First-principles data

At the r2SCAN level, scandium replacing uranium in UReB3 (space group P63/mmc, no. 194) (1 in 12) (remark: doubtful) shows a DOS within ~0.4 eV of E_F of 0.595 states/eV per atom.